Calculated properties

Calculations on the (001) face of thallium barium silver telluride TlBaAg2Te4 (I4mm) with the study of adsorption in HSE06+D4 (starting from r²SCAN's structures) (remark: on one of two sides that nearly tie) yield an adsorption energy of CO by HSE06+D4 of -0.17 eV.
Calculations on the (114) surface of Mg4Te3Se (P-4m2) with the study of adsorption in HSE06+D4 (starting from r²SCAN+rVV10's structures) yield an adsorption energy of CO by HSE06+D4 of -0.55 eV.
With the study of adsorption in HSE06+D4 (starting from r²SCAN's structures), we obtain for a rock salt zirconium nitride(100) slab an adsorption energy of CO by HSE06+D4 of -1.12 eV.
Calculations on the (101) surface of SbSeI (Pnma) with the study of adsorption in HSE06+D4 (starting from r²SCAN+rVV10's structures) yield an adsorption energy of CO by HSE06+D4 of -0.20 eV.
Calculations on the (100) surface of Cu2HgGeSe2S2 (C2) with the study of adsorption in HSE06+D4 (starting from r²SCAN's structures) yield an adsorption energy of CO by HSE06+D4 of -0.54 eV.
With the study of adsorption in HSE06+D4 (starting from r²SCAN+rVV10's structures), we obtain for a TcRb2I4Br2(101) slab (I4/mmm) an adsorption energy of CO by HSE06+D4 of -0.21 eV.
Calculations on the (214) face of cesium gold chloride Cs4AuCl3 (P4/mmm) (slab: large) with the study of adsorption in HSE06+D4 (starting from r²SCAN+rVV10's structures) yield an adsorption energy of CO by HSE06+D4 of -0.22 eV.
With the study of adsorption in HSE06+D4 (starting from r²SCAN+D4's structures), we obtain for an AuSb4Te7(0001) slab (P-3m1) (remark: on one of two sides that nearly tie) an adsorption energy of CO by HSE06+D4 of -0.09 eV.
Calculations on the (110) face of ZrCu2Zn intermetallic (Fm-3m) with the study of adsorption in HSE06+D4 (starting from r²SCAN's structures) yield an adsorption energy of CO by HSE06+D4 of -2.67 eV.
With the study of adsorption in HSE06+D4 (starting from r²SCAN's structures), we obtain for the (111) face of zirconium rhodium nitride Zr4Rh2N (Fd-3m) an adsorption energy of CO by HSE06+D4 of -3.20 eV.
With the study of adsorption in HSE06+D4 (starting from r²SCAN's structures), we obtain for the (11-20) surface of HgGa4Sb4Te (R3m) an adsorption energy of CO by HSE06+D4 of -0.45 eV.
Calculations on an yttrium thiophosphate(112) slab (I41/acd) (slab: large) with the study of adsorption in HSE06+D4 (starting from r²SCAN+rVV10's structures) yield an adsorption energy of CO by HSE06+D4 of -0.68 eV.
With the study of adsorption in HSE06+D4 (starting from r²SCAN+rVV10's structures), we obtain for the (10-10) face of thallium vanadium chloride TlVCl3 (P63/mmc) an adsorption energy of CO by HSE06+D4 of -0.21 eV.
Calculations on the (001) face of silver indium gallium oxide Ag2InGaO4 (P2/m) (slab: large) with the study of adsorption in HSE06+D4 (starting from r²SCAN's structures) (remark: at this coverage) yield an adsorption energy of CO by HSE06+D4 of -1.33 eV.
With the study of adsorption in HSE06+D4 (starting from r²SCAN's structures), we obtain for a Ga3In2P3S3(010) slab (Pmm2) an adsorption energy of CO by HSE06+D4 of -0.52 eV.
With the study of adsorption in HSE06+D4 (starting from r²SCAN's structures), we obtain for the (102) face of bismuth zinc vanadium oxide BiZn2VO6 (P-1) an adsorption energy of CO by HSE06+D4 of -0.40 eV.